intermetallic Ca2MgCu4Ga3 (space group C222, orthorhombic) by r²SCAN → lattice constant a 5.892 Å, lattice constant b 17.71 Å, lattice constant c 10.39 Å
TiRhPdCu (space group Pmmm), Ta substituting for Ti, 1 in 8 by r²SCAN → lattice constant a 3.510 Å, lattice constant b 3.845 Å, lattice constant c 4.083 Å, mean distance from the doped site to its 12 nearest neighbours 2.706 Å, change in volume per atom 0.643 %
intermetallic Ba2PdGa2, (001) film, ~11 Å thick, indexed on the ordered crystal's axes by PBEsol → lattice constant a 4.347 Å, lattice constant b 12.34 Å, mean distance to the nearest neighbour 2.845 Å, height between the outermost atoms 8.314 Å
RbK4CuO2Se (space group P4/mmm) by r²SCAN → lattice constant a 5.269 Å, lattice constant c 9.080 Å
titanium manganese selenide (Ti2MnSe6) (space group C2/m, monoclinic) by r2SCAN+rVV10 → lattice constant a 13.56 Å, lattice constant b 3.544 Å, lattice constant c 8.640 Å
barium chromate(VI) (space group I41/amd, tetragonal) by r²SCAN → lattice constant a 7.884 Å, lattice constant c 6.859 Å
NbHf6C4N3 (space group Cm, monoclinic) by PBEsol → lattice constant a 5.587 Å, lattice constant b 3.225 Å, lattice constant c 18.37 Å
Cu2HgSnS3Te (space group Cm) by r²SCAN → lattice constant a 8.133 Å, lattice constant b 8.128 Å, lattice constant c 6.917 Å
intermetallic CoCuAl2 (space group Fm-3m, cubic) by r²SCAN → lattice constant a 5.776 Å
scandium indium gallium nitride (ScIn2GaN4) (space group C2/m, monoclinic), Al substituting for Ga (Al_Ga), substituted fraction x = 1/6 by r²SCAN → lattice constant a 10.56 Å, lattice constant b 3.193 Å, lattice constant c 5.535 Å, mean distance from the doped site to its 6 nearest neighbours 2.143 Å, change in volume per atom -0.410 %
RbBrF (space group I4/mmm, tetragonal) by HSE06 → lattice constant a 4.088 Å, lattice constant c 19.83 Å, density 3.696 g/cm³, mean distance to the nearest neighbour 2.542 Å, mean distance from Rb to its 5 nearest neighbours 2.874 Å
intermetallic NbCr4Ga (space group F-43m, cubic), Sn substituting for Ga (Sn_Ga), substituted fraction x = 1/4 by r²SCAN → lattice constant a 6.827 Å, mean distance from the doped site to its 16 nearest neighbours 2.883 Å, change in volume per atom 1.408 %
Pd2AsSe (space group P21/c, monoclinic) by r²SCAN → lattice constant a 7.967 Å, lattice constant b 6.301 Å, lattice constant c 5.823 Å, density 8.385 g/cm³, mean distance to the nearest neighbour 2.514 Å, β of the conventional cell 96.35 °
intermetallic TaNbW2Co12 (space group P3m1, trigonal) by r²SCAN → lattice constant a 5.084 Å, lattice constant c 8.164 Å
strontium gold phosphide (SrAuP), (100) film, ~8 Å thick, indexed on the ordered crystal's axes by PBEsol → lattice constant a 4.271 Å, lattice constant b 14.78 Å, mean distance to the nearest neighbour 2.616 Å, height between the outermost atoms 6.531 Å
chalcopyrite cadmium germanium diarsenide, P substituting for As (P_As), substituted fraction x = 1/16 by r²SCAN → lattice constant a 5.973 Å, lattice constant c 11.24 Å, mean distance from the doped site to its 4 nearest neighbours 2.470 Å, change in volume per atom -0.727 %
cadmium zinc telluride (Cd2ZnTe3) (space group P1, triclinic), Al substituting for Zn (Al_Zn) (site 2 of 2), substituted fraction x = 1/4 by r²SCAN → lattice constant a 4.566 Å, lattice constant b 7.906 Å, lattice constant c 12.00 Å, mean distance from the doped site to its 4 nearest neighbours 2.709 Å, change in volume per atom 1.540 %
tantalum molybdenum nitride (Ta2MoN3) (space group P-6m2, hexagonal), As substituting for N (As_N) (next to 6 Ta), substituted fraction x = 1/12 by r²SCAN → lattice constant a 2.976 Å, lattice constant c 8.706 Å, mean distance from the doped site to its 6 nearest neighbours 2.384 Å, change in volume per atom 5.385 %
GaIn6PAs6 (space group Imm2, orthorhombic) by r²SCAN → lattice constant a 4.254 Å, lattice constant b 4.254 Å, lattice constant c 42.15 Å
orthorhombic copper metagermanate, Bi substituting for Ge (Bi_Ge), 12.5% Bi substitution by r2SCAN+D3(BJ) (remark: not the ground state) → lattice constant a 8.202 Å, lattice constant b 2.986 Å, lattice constant c 4.884 Å, mean distance from the doped site to its 4 nearest neighbours 2.099 Å, change in volume per atom 1.911 %
MoW3SeTe7 (space group P3m1, trigonal), As substituting for Te (As_Te) (site 3 of 7), substituted fraction x = 1/21 by r2SCAN+rVV10 → lattice constant a 3.504 Å, lattice constant c 27.93 Å, mean distance from the doped site to its 3 nearest neighbours 2.516 Å, change in volume per atom -1.041 %
Y3Cu2Ga7 (space group C2/m), Si substituting for Ga (7-fold site), 1 in 21 by r²SCAN → lattice constant a 9.371 Å, lattice constant b 5.409 Å, lattice constant c 8.913 Å, mean distance from the doped site to its 7 nearest neighbours 2.641 Å, change in volume per atom -0.456 %
palladium mercury arsenide (Pd5HgAs) (space group P4/mmm, tetragonal), Cu substituting for Pd (Cu_Pd) (12-fold site), substituted fraction x = 1/20 by r²SCAN → lattice constant a 4.018 Å, lattice constant c 7.032 Å, mean distance from the doped site to its 12 nearest neighbours 2.837 Å, change in volume per atom -0.526 %
intermetallic MgY2Rh (space group P4/mmm, tetragonal), In substituting for Mg (In_Mg), substituted fraction x = 1/8 by r²SCAN → lattice constant a 3.502 Å, lattice constant c 7.759 Å, mean distance from the doped site to its 12 nearest neighbours 3.388 Å, change in volume per atom -1.189 %